* Zn4SiGeO8 [C2/m]: DFT-r2SCAN threshold energy for strong absorption (10 per micrometer) 4.455 eV, spectral reflectance at 589 nm 10.59 %, RI at 589 nm 1.965, imaginary part of the refractive index at 589 nm 0.000, RI at 193 nm 2.154, imaginary part of the refractive index at 193 nm 0.321
* Cu3AgZn2Si2Te8 [C2]: DFT-r2SCAN threshold energy for strong absorption (10 per micrometer) 1.492 eV, spectral reflectance at 589 nm 30.16 %, RI at 589 nm 3.289, imaginary part of the refractive index at 589 nm 0.664, RI at 193 nm 1.696, imaginary part of the refractive index at 193 nm 2.160
* SiSe2 (silicon(IV) selenide) [Ibam], P = 4 GPa: rev-vdW-DF2 threshold energy for strong absorption (10 per micrometer) 2.609 eV, spectral reflectance at 589 nm 29.40 %, RI at 589 nm 3.365, imaginary part of the refractive index at 589 nm 0.106, RI at 193 nm 1.969, imaginary part of the refractive index at 193 nm 2.472
* Sr2CrTaO6 [P4/mbm]: TASK (remark: not the ground state) threshold energy for strong absorption (10 per micrometer) 3.616 eV, spectral reflectance at 589 nm 14.13 %, RI at 589 nm 2.203, imaginary part of the refractive index at 589 nm 0.049, RI at 193 nm 2.339, imaginary part of the refractive index at 193 nm 1.315
* BaSrNH [P63mc], with the lattice vectors of BaCaNH: DFT-PBEsol threshold energy for strong absorption (10 per micrometer) 1.973 eV, spectral reflectance at 589 nm 34.39 %, RI at 589 nm 3.621, imaginary part of the refractive index at 589 nm 0.850, RI at 193 nm 1.409, imaginary part of the refractive index at 193 nm 1.118
* cubic potassium metaniobate: DFT-PBEsol threshold energy for strong absorption (10 per micrometer) 2.406 eV, spectral reflectance at 589 nm 24.15 %, RI at 589 nm 2.932, imaginary part of the refractive index at 589 nm 0.026, RI at 193 nm 1.816 [lab value: KNbO3 (Amm2): refractive index 2.3]
* InAl4BN6 [Cm]: DFT-HSE06 threshold energy for strong absorption (10 per micrometer) 4.791 eV, spectral reflectance at 589 nm 13.66 %, RI at 589 nm 2.172, imaginary part of the refractive index at 589 nm 0.000, RI at 193 nm 2.606, imaginary part of the refractive index at 193 nm 0.620
* PbGe2Br6 [C2/m]: DFT-HSE06 threshold energy for strong absorption (10 per micrometer) 3.868 eV, spectral reflectance at 589 nm 17.78 %, RI at 589 nm 2.458, imaginary part of the refractive index at 589 nm 0.000, RI at 193 nm 1.895, imaginary part of the refractive index at 193 nm 2.406
* NaLiGeTeO6 [R3]: DFT-PBEsol threshold energy for strong absorption (10 per micrometer) 3.974 eV, spectral reflectance at 589 nm 10.56 %, RI at 589 nm 1.963, imaginary part of the refractive index at 589 nm 0.000, RI at 193 nm 2.143, imaginary part of the refractive index at 193 nm 0.274
* Bi4Ti3O12 (BIT) [I4/mmm], P = 7.5 GPa: DFT-r2SCAN threshold energy for strong absorption (10 per micrometer) 3.651 eV, spectral reflectance at 589 nm 22.29 %, RI at 589 nm 2.789, imaginary part of the refractive index at 589 nm 0.000, RI at 193 nm 2.513, imaginary part of the refractive index at 193 nm 1.862 [lab value: Bi4Ti3O12 (phase not stated) at ambient pressure: refractive index 2.59 (single crystal)]
* Ba3Lu2Se6 [I4/mmm]: DFT-HSE06 threshold energy for strong absorption (10 per micrometer) 3.485 eV, spectral reflectance at 589 nm 17.82 %, RI at 589 nm 2.461, imaginary part of the refractive index at 589 nm 0.000, RI at 193 nm 2.149, imaginary part of the refractive index at 193 nm 1.559
* beta-PbO [Pbcm], -1% uniaxial strain along [010]: DFT-HSE06 threshold energy for strong absorption (10 per micrometer) 3.491 eV, spectral reflectance at 589 nm 18.47 %, RI at 589 nm 2.507, imaginary part of the refractive index at 589 nm 0.000, RI at 193 nm 1.927, imaginary part of the refractive index at 193 nm 1.476 [lab value: unstrained PbO (massicot, Pbcm): refractive index 2.51 (at 589 nm)]